Simulation summary

With HSE06 on r2SCAN geometries, we obtain for an O atom (bonded to 1 In, 1 Ga and 2 Zn at 1.85 to 2.41 Å) in amorphous InGaZnO4 of low density (5.53 g/cm³) (defect-free, quenched sample 2) (remark: such values missed their lab check; a learned potential made the glass) a ¹⁷O NMR quadrupolar coupling parameter C_Q of 4.04 MHz.